With DFT-r2SCAN, we obtain for rock-salt hafnium mononitride a width of the transparency window above the lowest plasmon of 0.13 eV, a width of the hyperbolic energy window of 0.00 eV, a metric chroma (C*) of 5, a L* of 97, a CIE a* of -1 and a b* (yellowness/blueness) of 5. Calculations on TlInGa2P4 [I-4] with DFT-HSE06 yield a computed bandgap energy of 1.44 eV. Calculations on orthorhombic thallous fluoride [Pbcm] with DFT-HSE06 yield a computed direct gap E_g^dir of 3.93 eV. With DFT-r2SCAN, we obtain for GaAlS3 [Cc] an E_f of -1.03 eV/atom. Calculations on a (011)-oriented surface of CaIrO3 (calcium iridate) [Cmcm] with DFT-r2SCAN yield a surface energy of 1.31 J m-2. With r²SCAN+rVV10, we obtain for a (001)-oriented surface of CrO3 (chromium(VI) oxide) [Pnma] (no spin) a surface energy of 0.22 J m-2. Calculations on Ag2InAlTe4 [I-4] with revTPSS yield an E_f of -0.22 eV/atom. Calculations on KICl2 (potassium dichloroiodate(I)) [Pnma] with r²SCAN+rVV10 yield a mean refractive index change per unit pressure of 65.95 10⁻³ per GPa, a maximum acousto-optic figure of merit M_2 for longitudinal waves of 189.81 10⁻¹⁵ s³/kg and a max. Brillouin FOM (n⁷p²/ρv) of 2729.9 10⁻⁹ m² s/kg. With HSE06+D3, we obtain for Ge3N4 (germanium(IV) nitride) [R-3m] a net magnetization of 0.00 Bohr magnetons per atom. With DFT-r2SCAN, we obtain for Ba2C3 [I-43d] a B_0 of 48 GPa. With DFT-r2SCAN, we obtain for ZnSc8Hf3Ti4N16 [R3m] a width of the transparency window above the lowest plasmon of 0.00 eV, a width of the hyperbolic energy window of 0.00 eV, a metric chroma (C*) of 13, a L* of 43, a CIE a* of 3 and a b* (yellowness/blueness) of -12. Calculations on GaTe (gallium(II) telluride) [I4/mcm] with DFT-HSE06 yield a computed bandgap energy of 0.38 eV. Experimentally, GaTe (layered, C2/m) has a band gap of 1.8 eV (0 K). With DFT-r2SCAN, we obtain for Ti2TaRe3 [P4/mmm] a net magnetization of 0.00 Bohr magnetons per atom. Calculations on Rb2BiNbO6 [Fm-3m] with DFT-HSE06 yield a net magnetization of 0.00 Bohr magnetons per atom. Calculations on NaNbO3 [R-3] (gap: HSE06, wavelength: 589, thickness: 500) with r²SCAN with independent particles and HSE06's gap, at long wavelengths yield a static refractive index in the independent-particle approximation of 1.95 and a long-wavelength birefringence in the independent-particle approximation of 0.167. Calculations on PbAl2O4 [Ama2] with DD-RSH-CAM with spin-orbit coupling yield a computed DD-RSH-CAM E_g(min. direct) − E_g(fundamental) of 0.08 eV.